Computed values

According to DD-RSH-CAM, a Fe atom occupying a Mo lattice site (Fe_Mo) in rhombohedral MoS2 (remark: less sure for a partly filled d or f shell; this method missed its lab check) has an Ec − ε(-1/-2) of 0.42 eV.

According to r²SCAN+rVV10, a 5-atom Ir cluster on bare monoclinic ZrO2(-111) (lowest flat-lying form) (remark: the flat form isn't level) has a shortest Ir-Ir bond length in the cluster of 2.36 Å, a distance to the nearest surface O atom of 1.94 Å, a Bader charge transfer from the cluster to the support (positive when the cluster loses electrons) of -0.13 e, a ms of the cluster (Hirshfeld, net) of 4.8 μB and a cluster–support adhesion energy, E_adh (gas-phase cluster fixed in the adsorbed geometry as reference, positive for binding) of 7.53 eV.

According to binary-encounter-Bethe (BEB) theory on G0W0 levels//ωB97X-D3(BJ), gaseous Sc(iPr)Cl2 (name: dichloro(isopropyl)scandium) (remark: not checked against measurements) has an electron-impact total ionization cross section (TICS) at 10 eV of 0.156 Å², an electron-impact total ionization cross section (TICS) at 12 eV of 0.662 Å², an electron-impact total ionization cross section (TICS) at 15 eV of 3.23 Å², an electron-impact total ionization cross section (TICS) at 20 eV of 7.87 Å², an electron-impact total ionization cross section (TICS) at 30 eV of 14.1 Å² and an electron-impact total ionization cross section (TICS) at 50 eV of 18.8 Å².

At the BEEF-vdW on rev-vdW-DF2 geometries level, an ordered monolayer of the carboxylic acid C13H26O2 (R-COOH → RCOO* + ½ H2, R = dodecyl) on bare WC(0001), ending in W (5.47 molecules per nm², 2 per cell) (remark: this kind of calculation missed its lab check; such changes were mostly too negative; a carboxylate has bent over, and binds through its carbon too) shows a change in work function after coating (Δφ) of -1.15 eV.